Computed values

[rev-vdW-DF2] SiH4* + F* → SiH3* + HF* on Si-terminated tetragonal MoSi2(112) at a precoverage of 16.9 F/nm², periodic surface cell of 1.24 square nanometres (remark: the layer has a lower arrangement that the search missed; the surface itself rearranges; the layer rearranges into a lower form than its reference; may include a further rebuilding of the surface; the barrier may be too low, as DFT didn't follow the whole path): Si-H distance in the transition state (breaking bond) = 2.00 Å, H-F distance in the transition state (forming bond) = 1.07 Å, magnitude of the transition state's imaginary frequency (rigid slab) = 388 cm-1, net Bader charge on the adsorbate in the transition state = -0.06 e, zero-point correction to the forward barrier = -0.14 eV
[rev-vdW-DF2] splitting of surface-bound Si2H6 into surface-bound SiH3SiH2 and H on the Co/Si-terminated (100) face of CoSi already carrying 3.4 CH2CHCH2 adsorbates per square nanometer, periodic surface cell of 1.17 square nanometres (remark: the layer rearranges into a higher form than its reference, and a lower one may exist): Si-H distance in the transition state (breaking bond) = 2.27 Å, magnitude of the transition state's imaginary frequency (rigid slab) = 469 cm-1, net Bader charge on the adsorbate in the transition state = -0.13 e, zero-point correction to the forward barrier = -0.06 eV
[rev-vdW-DF2] Si2H6* → SiH3SiH2* + H* on Si-terminated C54-TiSi2(111) with 15.4 F/nm² preadsorbed, periodic surface cell of 1.36 square nanometres (remark: the layer has a lower arrangement that the search missed; the surface itself rearranges; counts from the reactant's rearranged layer; the top may be too high, as its layer is in a higher form than the reactant's; may include a further rebuilding of the surface): Si-H distance in the transition state (breaking bond) = 2.00 Å, magnitude of the transition state's imaginary frequency (rigid slab) = 889 cm-1, net Bader charge on the adsorbate in the transition state = -0.14 e, zero-point correction to the forward barrier = -0.04 eV
[rev-vdW-DF2] the reaction Si2H6* → SiH3SiH2* + H* on Si-terminated tetragonal WSi2(112) precovered with 4.0 N(CH3)2 per nm², 1.24 nm² cell: Si-H distance in the transition state (breaking bond) = 1.77 Å, magnitude of the transition state's imaginary frequency (rigid slab) = 145 cm-1, net Bader charge on the adsorbate in the transition state = -0.40 e, zero-point correction to the forward barrier = -0.06 eV
[rev-vdW-DF2] surface step SiH3N(CH3)2* → SiH2N(CH3)2* + H* on the Ni termination of δ-Ni2Si(100) (cell axes b < a < c) covered beforehand with 2.9 CH2CHCH2 per nm², periodic surface cell of 1.05 square nanometres (remark: the layer rearranges into a higher form than its reference, and a lower one may exist): Si-H distance in the transition state (breaking bond) = 2.18 Å, magnitude of the transition state's imaginary frequency (rigid slab) = 129 cm-1, net Bader charge on the adsorbate in the transition state = -0.09 e, zero-point correction to the forward barrier = -0.05 eV
[rev-vdW-DF2] elementary step Si3H8(ads) + Br(ads) → SiH3SiH2SiH2(ads) + HBr(ads) on Si-terminated Mo3Si(110) at a precoverage of 7.4 Br nm⁻², periodic surface cell of 1.35 square nanometres (remark: the barrier may be too high, as the path starts above the reactants' lowest state; the layer rearranges into a higher form than its reference, and a lower one may exist): Si-H distance in the transition state (breaking bond) = 2.26 Å, H-Br distance in the transition state (forming bond) = 1.67 Å, magnitude of the transition state's imaginary frequency (rigid slab) = 556 cm-1, net Bader charge on the adsorbate in the transition state = -0.33 e, zero-point correction to the forward barrier = -0.10 eV
[rev-vdW-DF2] SiH2Cl2* scission to SiHCl2* + H* on Si-terminated PtSi (011) (axis convention b < a < c) precovered by 15.8 Si nm⁻², periodic surface cell of 1.58 square nanometres (remark: the search may have missed a lower arrangement of the layer): Si-H distance in the transition state (breaking bond) = 1.64 Å, magnitude of the transition state's imaginary frequency (rigid slab) = 54 cm-1, net Bader charge on the adsorbate in the transition state = -0.34 e, zero-point correction to the forward barrier = -0.07 eV
[rev-vdW-DF2] the reaction Si2H6* → SiH3SiH2* + H* on Ir(211) precovered with 12.8 F per nm², 1.09 nm² cell (remark: the layer rearranges into a higher form than its reference, and a lower one may exist; the barrier may be too low, as DFT didn't follow the whole path; an earlier saddle may be higher): Si-H distance in the transition state (breaking bond) = 2.38 Å, magnitude of the transition state's imaginary frequency (rigid slab) = 377 cm-1, net Bader charge on the adsorbate in the transition state = 0.97 e, zero-point correction to the forward barrier = -0.07 eV
[rev-vdW-DF2] dissociation of adsorbed SiH2Cl2 into adsorbed SiHCl2 and adsorbed H on the Si-terminated (011) surface of MnP-type RhSi (b < a < c setting) precovered with 10.1 F per nm², periodic surface cell of 1.58 square nanometres (remark: the layer has a lower arrangement that the search missed; the surface itself rearranges; counts from the reactant's rearranged layer; may include a further rebuilding of the surface): Si-H distance in the transition state (breaking bond) = 1.73 Å, magnitude of the transition state's imaginary frequency (rigid slab) = 69 cm-1, net Bader charge on the adsorbate in the transition state = 0.17 e, zero-point correction to the forward barrier = -0.01 eV
[rev-vdW-DF2] the reaction SiHBr2* → SiBr2* + H* on Si-terminated Mo5Si3(110): Si-H distance in the transition state (breaking bond) = 2.78 Å, magnitude of the transition state's imaginary frequency (rigid slab) = 630 cm-1, net Bader charge on the adsorbate in the transition state = -0.82 e, zero-point correction to the forward barrier = -0.06 eV